According to rigid-ion Morse (force field), SnGe<sub>2</sub>O<sub>6</sub> (space group C2/c) has a mean atomic volume of 13.7 Å³ per atom.